At the r2SCAN level, amorphous Al84Ta16 oxide (remark: a learned potential made the glass) shows an εs of 10.829.

At the r2SCAN level, a-Se0.52Ge0.48 (remark: a learned potential made the glass) shows an εs of 19.137.

According to r2SCAN, amorphous Hf60Al15Zr13Y12 oxide (remark: a learned potential made the glass) has an εs of 20.081.

At the r2SCAN level, a-Al0.85W0.15O1.72 (remark: a learned potential made the glass) shows an εs of 8.571.

According to r2SCAN, a-Hf0.89Al0.11O1.94 (remark: a learned potential made the glass) has an εs of 17.119.

At the r2SCAN level, a-Zn0.66Ga0.34O1.17 (remark: a learned potential made the glass) shows an εs of 11.847.

At the r2SCAN level, amorphous Ge30As13S31Se26 (remark: a learned potential made the glass) shows an εs of 9.347.

According to r2SCAN, a-In0.67Zn0.18Sn0.15Ox (remark: a learned potential made the glass) has an εs of 15.742.

At the r2SCAN level, amorphous aluminum calcium oxynitride (Ca/(Al+Ca) = 0.44, N/(N+O) = 0.14) (remark: a learned potential made the glass) shows an εs of 11.257.

At the r2SCAN level, a-Te0.39Ge0.37Se0.24 (remark: a learned potential made the glass) shows an εs of 16.956.

At the r2SCAN level, a-Hf0.66Ti0.28Nb0.06O2.03 (remark: a learned potential made the glass) shows an εs of 22.246.

At the r2SCAN level, a-Si-N-C (26 at.% N and 10 at.% C, balance Si, density 2.445 g/cm³) (remark: a learned potential made the glass) shows an εs of 14.522.

At the r2SCAN level, a-Se0.53Ge0.23S0.13Sb0.11 (remark: a learned potential made the glass) shows an εs of 9.398.

At the r2SCAN level, a-Sb0.47Te0.29S0.24 (remark: a learned potential made the glass) shows an εs of 39.571.

According to r2SCAN, a-Al0.36B0.25Si0.22Ge0.17O1.7 (remark: a learned potential made the glass) has an εs of 5.337.

At the r2SCAN level, a-Si0.9B0.1O1.95 (remark: a learned potential made the glass) shows an εs of 3.630.

At the r2SCAN level, amorphous silicon boron zirconium oxynitride (B/(Si+B+Zr) = 0.07, Zr/(Si+B+Zr) = 0.07, N/(N+O) = 0.74) (remark: a learned potential made the glass) shows an εs of 8.390.

At the r2SCAN level, a-Ga0.66Zn0.18In0.08Sn0.08O1.45 (remark: a learned potential made the glass) shows an εs of 12.883.

According to r2SCAN, a-Se0.49Te0.35Ge0.16 (remark: a learned potential made the glass) has an εs of 14.055.

According to r2SCAN, amorphous Si59Ge32B9 oxide (remark: a learned potential made the glass) has an εs of 4.385.

At the r2SCAN level, a-Zr0.39Al0.25Hf0.25Y0.11O1.82 (remark: a learned potential made the glass) shows an εs of 21.007.

At the r2SCAN level, amorphous La38Zr25Al19Hf18 oxynitride with 34% N (remark: a learned potential made the glass) shows an εs of 21.862.

At the r2SCAN level, a-Al0.4Ta0.35Hf0.25O1.98 (remark: a learned potential made the glass) shows an εs of 13.710.

At the r2SCAN level, amorphous Zn77Ga23 oxide (remark: a learned potential made the glass) shows an εs of 11.613.